First-principles data

- ZnO (space group Imm2, No. 44), nitrogen-on-oxygen substitution (N_O), under -4.5% of biaxial strain in the (110) plane, 12.5% N: DFT-PBEsol theoretical maximum gap around the Fermi energy 0.325 eV, theoretical electronic gap between occupied and empty levels 0.000 eV; vs expt.: undoped ZnO (phase not stated): band gap 3.2 eV (probably optical gap)